DFT results

r2SCAN+rVV10 gives a neutral Se atom on As's site in adsorbate-free c(4×4)β GaAs(001) (1.28 nm² cell) an avg. Se-host bond length (top atomic layer) of 2.56 angstrom, a mean Se-host bond length in the third subsurface layer of 2.53 angstrom, a mean bond length ⟨d(Se–host)⟩ for Se at a site in the 6th atomic layer of 2.55 angstrom and a mean length of the Se atom's bonds to the host (in the eighth atomic layer) of 2.55 Å.